Computed values

Si₀.₅Ge₀.₅(100)-(2×1) slab whose dimer atoms each carry one H, surface Ge atom (bonded to H and 2 Ge, and to N of the adsorbate; level with the adsorbate-free surface's top heavy atom) beside reacted NF3 (split into F2N (on Ge) and F (on Si)), adsorption density 0.82 nm⁻²
functional: r2SCAN ΔSCF on r2SCAN+rVV10 geometries
remark: one random arrangement of the alloy; a 3p hole stands in for the 3d one; other products may be lower
Ge 3d5/2 binding energy (referenced to the vacuum level of the adsorbate-free surface, calibrated to one measured line): 34.27 eV
ΔBE(Ge 3d5/2) vs. the substrate peak: 0.64 eV
Ge 3d5/2 core-level shift excluding final-state screening, relative to the same line of the substrate: 0.31 eV
Ge 3d5/2 XPS shift due to final-state effects, measured from the substrate's own peak: 0.33 eV

bare Ge(100) in the p(2×2) buckled-dimer reconstruction, surface Ge atom (bonded to 4 Ge, and to Hf of the adsorbate; 1.7 Å below the adsorbate-free surface's top heavy atom) beside the adsorbed product of the step HfCl4 → HfCl3* + Cl*, adsorption density 0.78 nm⁻²
functional: r2SCAN ΔSCF on r2SCAN+rVV10 geometries
remark: its lab check passed, but had no case like this; a 3p hole stands in for the 3d one; the product may have lower forms
Ge 3d5/2 binding energy (referenced to the vacuum level of the adsorbate-free surface, calibrated to one measured line): 33.80 eV
ΔBE(Ge 3d5/2) vs. the substrate peak: 0.00 eV
Ge 3d5/2 core-level shift excluding final-state screening, relative to the same line of the substrate: 0.05 eV
Ge 3d5/2 XPS shift due to final-state effects, measured from the substrate's own peak: -0.05 eV